Compound & Method & Remark & Energy penalty for Cu as an interstitial or interstitialcy relative to its most stable state there [eV] \\
\hline
copper diffusion along the Σ=5 (001) twist boundary of face-centred cubic Rh & r2SCAN meta-GGA & this method missed its lab check; may depend on the cell's width & 1.21 \\